Calculated properties

compound & system & functional & result \\
\hline
layered hexagonal Zn$_{0.67}$Mg$_{0.33}$O (flatness imposed) with an S content of 4.17% on the anion sublattice & fully relaxed Zn$_{32}$Mg$_{16}$O$_{46}$S$_2$ supercell, one special quasi-random structure & r2SCAN+rVV10 & average Bader charge per Zn atom 1.28 e; average Bader charge per Mg atom 1.74 e; average Bader charge per O atom -1.45 e; average Bader charge per S atom -1.06 e \\
layered hexagonal Zn$_{0.67}$Mg$_{0.33}$O (flatness imposed) with an S content of 8.33% on the anion sublattice & fully relaxed Zn$_{32}$Mg$_{16}$O$_{44}$S$_4$ supercell, one special quasi-random structure & r2SCAN+rVV10 & average Bader charge per Zn atom 1.26 e; average Bader charge per Mg atom 1.74 e; average Bader charge per S atom -1.04 e; average Bader charge per O atom -1.45 e \\
layered hexagonal ZnO doped with 8.33 cat% Ca, held flat & epitaxial constraint: wurtzite-phase (0001), biaxial strain +2%, single quasirandom configuration, Zn$_{44}$Ca$_4$O$_{48}$ & r2SCAN+rVV10 & average Bader charge per Zn atom 1.30 e; average Bader charge per Ca atom 1.51 e; average Bader charge per O atom -1.32 e \\
layered hexagonal ZnO doped with 25 cat% Be, held flat & epitaxial constraint: wurtzite-phase (0001), biaxial strain 0%, single quasirandom configuration, Zn$_{36}$Be$_{12}$O$_{48}$ & r2SCAN+rVV10 & average Bader charge per Zn atom 1.30 e; average Bader charge per Be atom 1.76 e; average Bader charge per O atom -1.42 e \\
Ce-doped rocksalt ZnO with Ce on 2.08% of cation sites and charge-compensating cation vacancies on 2.08% & fully relaxed Zn$_{46}$CeO$_{48}$ supercell, one special quasi-random structure & r2SCAN+rVV10 & average Bader charge per Zn atom 1.33 e; average Bader charge per Ce atom 2.28 e; average Bader charge per O atom -1.33 e \\
Li-doped zincblende Zn$_{0.67}$Mg$_{0.33}$O (4.17% cation substitution) with charge-compensating vacancies on 2.08% of the O sites & fully relaxed Zn$_{30}$Mg$_{16}$Li$_2$O$_{47}$ supercell, one special quasi-random structure & r2SCAN+rVV10 & average Bader charge per Zn atom 1.26 e; average Bader charge per Mg atom 1.73 e; average Bader charge per Li atom 0.89 e; average Bader charge per O atom -1.43 e \\